Crystal, Space group, System, Theory, Remark, Result
chromium disulfide (CrS2), I-42d, "(110)-oriented surface, 7.2 Å film", LDA, doubtful: it includes the strain energy of another functional's geometry, surface formation energy 0.03 J m⁻²
Al4As3P, P-43m, -, GGA-PBEsol, -, effective mass of electrons 0.30 mₑ